Calculations on hexagonal Sm$_{3}$BeCrS$_{7}$ (P6$_{3}$, no. 173) with r²SCAN yield a maximum phonon frequency of 550 cm-1, a highest LO phonon frequency at Γ of 540 cm-1, an average phonon frequency of 227 cm-1, a Debye temperature θ$_{D}$ from the average phonon frequency of 435 K, a largest phonon band gap of 144 cm-1 and a zero-point energy (ZPE) of 42.2 meV per atom.